Computed values

formula & space group & theory & ΔEf [eV/atom] \\
\hline
cubic Cs2AgGdCl6 & No. 225 & r²SCAN & -2.2 \\